Computed values

formula	space group	functional	remark	result
Zr3MgN4	I4/mmm	r2SCAN	-	elastic constant (C11) 507 GPa; elastic constant (C12) 120 GPa; elastic constant (C13) 110 GPa; elastic constant (C33) 471 GPa; elastic constant (C44) 160 GPa; elastic constant (C66) 168 GPa
SnPd5Ca6	Immm	r2SCAN	-	elastic constant (C44) 26.1 GPa; elastic constant (C55) 3.3 GPa; elastic constant (C66) 26.5 GPa
Tutton salt K2Mg(SeO4)2·6H2O	-	r2SCAN	-	elastic constant (C44) 9.5 GPa; elastic constant (C55) 16.1 GPa; elastic constant (C66) 8.5 GPa; elastic constant (C15) -2.8 GPa; elastic constant (C25) 0.2 GPa; elastic constant (C35) 1.0 GPa
Ga2ZnCa	Cmcm	r2SCAN	-	elastic constant (C11) 94.4 GPa; elastic constant (C12) 42.4 GPa; elastic constant (C13) 52.3 GPa; elastic constant (C22) 109 GPa; elastic constant (C23) 9.0 GPa; elastic constant (C33) 123 GPa
Cu5CsSe3	Pmma	r2SCAN	-	elastic constant (C44) 5.7 GPa; elastic constant (C55) 11.4 GPa; elastic constant (C66) 11.9 GPa
C12H26N8O10Pt	P-1	r2SCAN+rVV10	-	elastic constant (C45) 1.2 GPa; elastic constant (C46) -1.1 GPa; elastic constant (C56) 0.0 GPa
RuYO4	P21/c	r2SCAN	elastically unstable	elastic constant (C46) 1.9 GPa
Zn2Mg3La2	C2/m	r2SCAN	-	elastic constant (C11) 59.4 GPa; elastic constant (C12) 42.6 GPa; elastic constant (C13) 25.6 GPa; elastic constant (C22) 75.5 GPa; elastic constant (C23) 19.3 GPa; elastic constant (C33) 90.6 GPa